Simulation summary

trigonal CCuNb2S2 (10-11) in P3m1 / PBEsol / E_surf: 1.1 J m⁻²
orthorhombic GeMoZr (210) in Pnma / r2SCAN / E_surf: 1.9 J m⁻²
tetragonal PbTeTm2 (100) in I4_1/amd / r2SCAN+rVV10 / E_surf: 0.8 J m⁻²
monoclinic F14Nb2Se (110) in P2_1/c / r2SCAN+rVV10 / E_surf: 0.1 J m⁻²